First-principles data

Crystal	Space group	Case	Functional	Remark	E_vac − E_VBM [eV]	experiment
Na2LiGa3S3Se3	P31m	(10-10) surface, 5.6 Å film	DFT (PBEsol)	doubtful: the cells may differ in a second way, such as a distortion that only some of them made, so their differences needn't come from the stated change	5.37	-
NNb(110)	#109	7.2 Å slab	DFT (PBE)	-	2.81	-
In3PAs2	P3m1	(11-20) surface, 6.5 Å film	DFT (PBE)	-	5.02	-
Al2PAs	R3m	(11-20) surface, 9.9 Å film	DFT (PBE)	-	5.48	-
CrOBr	-	sheet	r2SCAN meta-GGA	-	5.90	-
InSbSeTe2	#160	two-dimensional (2D) nanosheet, 3L	r²SCAN+D3(BJ)	doubtful	5.29	-
greenockite (CdS)	-	(10-10)-oriented surface, 10.9 Å slab	PBE+D3(BJ)	-	5.95	CdS (P63mc): ionisation energy = 7.21 eV
AlInO3(11-20)	#161	5.2 Å slab	DFT (PBE)	-	6.35	-
Mg2SSe(11-20)	#156	10.4 Å slab	HSE06@PBE	-	6.94	-
STeW	-	neutral antisite S on the Te sublattice in a sheet, 36-atom supercell	DFT (PBE)	doubtful	4.34	-
2H-MoTe2	P63/mmc	sheet, 2 layers	HSE06@PBE	-	4.93	MoTe2 (P63/mmc): ionisation energy = 4.9 eV ((0001) face, photoemission)
9R-SZn(11-20)	#160	3.8 Å slab	DFT (PBEsol)	-	6.21	SZn (phase not stated): ionisation energy = 7.5 eV (photothreshold)